With Meep, on r2SCAN, we obtain for C15 HfCo2 (space group Fd-3m) a wire-grid polarizer extinction ratio at 365 nm of 32.0 dB and a TM transmittance of the wire-grid polarizer at 365 nm of 69 %.